First-principles data

[PET-OMat-S (machine-learned potential)] Ta5NbN6 in Cm: B_0 = 307 GPa